Calculated properties

a substrate-free ZrO2 film with a thickness of 4 cation layers, cut parallel to the (001) plane of the polar Pca21 crystal (polar axis c, in-plane lattice relaxed, with areas as cut, bare, faces named by its polarization as cut) was studied in HSE06 on r2SCAN+rVV10 geometries (remark: not checked against measurements; the film left that phase as it relaxed, and what it became depends on the search), where its slab energy in excess of the bulk crystal divided by the total area of both surfaces equals 0.732 J/m², its ΔE_tot w.r.t. the bulk P21/c phase equals 367.5 meV per cation and its electron potential energy in vacuum outside the positive polar surface minus that outside the negative one equals 0.00 eV.
Within r2SCAN+rVV10, a free-standing (111) film of 2 cation layers cut from polar orthorhombic (Pca21) Hf0.5Zr0.5O2 (polar axis c, Hf and Zr in alternate planes, bare) (remark: not checked against measurements; includes the effect of the field from its faces' net charge) is found to have a slab energy in excess of the bulk crystal divided by the total area of both surfaces of 1.530 J/m² and a ΔE_tot w.r.t. the bulk P21/c phase of 1122.2 meV per cation.
Within PBEsol on r2SCAN+rVV10 geometries, a substrate-free HfO2 film with a thickness of 5 cation layers, cut parallel to the (111) plane of the polar Pca21 crystal (polar axis c, with 6 H2O taken up on each face per 45 Å² cell) (remark: not checked against measurements; includes the effect of the field from its faces' net charge) is found to have a surface excess energy per unit area relative to the parent crystal and gaseous H2O at 0 K, averaged over both sides of -0.734 J/m² and a total energy referenced to the bulk monoclinic (P21/c) crystal and isolated H2O molecules at T = 0 K of -145.8 meV per cation.